Computed values

tetragonal Nb4CoGe [P4/mcc] by r2SCAN → shear modulus 107 GPa, Young's modulus 270 GPa, Poisson ratio 0.27, density 8.53 g/cm³, hydrostatic bulk modulus 194 GPa, universal anisotropy index 0.01
monoclinic RbTlSe [P2_1/m] by r2SCAN+rVV10 → electrons per atom (filled shells, Rb 4p) 6.0, band centre from the valence band top (filled shells, Rb 4p) -11.33 eV, electrons per atom (filled shells, Tl 6s) 1.8, band centre from the valence band top (filled shells, Tl 6s) -4.96 eV, electrons per atom (filled shells, Tl 6p) 1.3, electrons per atom (filled shells, Se 4p) 4.9
rhombohedral RbIF6 [R-3] by r2SCAN → calculated least direct gap 4.37 eV, calculated band gap with spin-orbit coupling 3.93 eV
monoclinic Ca2FeIrO6 [C2/m] by r2SCAN+U → states at Fermi level with spin-orbit coupling 0.26 per eV per atom
hexagonal Ti4CuZnC2 [P-6m2] by r2SCAN → volume 13 Å³ per atom
glaserite-type K3YV2O8 by r2SCAN → mean Bader charge (K) 0.87 e, mean Bader charge (Y) 2.28 e, mean Bader charge (V) 2.24 e, mean Bader charge (O) -1.17 e
monoclinic C21H12OS2 [P2/c] by r2SCAN+rVV10 → field gradient Vzz (O) -17.3 ×10²¹ V/m², field gradient's asymmetry (O) 0.24, quadrupole coupling size (O) 10.7 MHz, highest NQR line (O) 3.19 MHz, field gradient Vzz (S) 16.2 ×10²¹ V/m², field gradient's asymmetry (S) 0.39
monoclinic Nb2V4Mo3 [C2/m] by r2SCAN → field gradient Vzz (Nb) 0.87 ×10²¹ V/m², field gradient's asymmetry (Nb) 0.48, quadrupole coupling size (Nb) 6.74 MHz, highest NQR line (Nb) 1.10 MHz
triclinic C13H12AgN3O3 [P-1] by HSE06 → calculated least direct gap 3.25 eV, calculated band gap with spin-orbit coupling 3.18 eV
Ag2ZnAl [P2/m] by r2SCAN → width of hyperbolic range 0.00 eV, mean interband ε2 from 800 to 2500 nm 32
rhombohedral Sn4P3 [R-3m] by r2SCAN → mean Bader charge (Sn) 0.73 e, mean Bader charge (P) -0.97 e
triclinic C12H30N2O14 [P-1] by HSE06 → calculated least direct gap 5.07 eV, calculated band gap with spin-orbit coupling 5.07 eV
P [P-3m1] by r2SCAN+rVV10 shifted to the HSE06 gap → refractive index at 589 nm (across c) 3.54, refractive index at 589 nm (along c) 2.75 [experiment: P (phase not stated): refractive index 2.72 (at 589 nm, in the basal plane, uniaxial form); P (tetragonal): refractive index 3.15 (at 589 nm, along c)]
cubic Cs2NaYI6 [Fm-3m] by r2SCAN+rVV10 shifted to the HSE06 gap → onset of direct absorption at 10 per μm 4.52 eV, direct absorption at 589 nm 0.00 per μm, efficiency of an ideal solar cell 0.5 μm thick by direct absorption 0.0 %
rhombohedral BaSiF [R-3m] by r2SCAN → electrons per atom (filled shells, Ba 5p) 5.9, band centre from the valence band top (filled shells, Ba 5p) -13.82 eV, electrons per atom (filled shells, Si 3p) 3.1, band centre from the valence band top (filled shells, Si 3p) -2.92 eV, electrons per atom (filled shells, F 2p) 5.7, band centre from the valence band top (filled shells, F 2p) -6.49 eV
Sr5Bi2Sb2 [Cmce] by r2SCAN+rVV10 → mean Bader charge (Sr) 1.37 e, mean Bader charge (Bi) -1.97 e, mean Bader charge (Sb) -1.45 e